Computed values

crystal & case & functional & remark & initial-state Ga 1s binding energy relative to the average for gallium in the defect-free film [eV] & Ga 1s binding energy shift in the initial-state approximation, relative to the same atom without the defect [eV] \\
\hline
InGaZnO4 quenched into the amorphous state at 270 K ps⁻¹ & Ga atom (bonded to 4 O; 2.84 Å from the defect) at interstitial H (charge +1; as a hydroxyl; nearest metals In at 2.4 Å, In at 2.6 Å, Zn at 2.8 Å, Zn at 2.8 Å and Ga at 2.8 Å) & DFT (r2SCAN) & not checked against measurements; a learned potential made the glass; without the cell's charged background, about 0.2 eV higher per unit of positive charge; with the core hole its sign may differ & 0.00 & 0.18 \\